Computed values

* InGaZnO₄ quenched into the amorphous state at 270 K ps⁻¹, Ga atom (bonded to 4 O; 3.90 Å from the defect) at an O vacancy (charge +2; the missing O was bonded to 1 In, 1 Ga and 1 Zn; nearest metals In at 1.9 Å, Zn at 2.0 Å, Ga at 2.5 Å, Ga at 3.1 Å and Ga at 3.3 Å): LAK on r2SCAN geometries (remark: such values missed their lab check; a learned potential made the glass) ⁷¹Ga NMR quadrupolar coupling parameter C_Q 14.9 MHz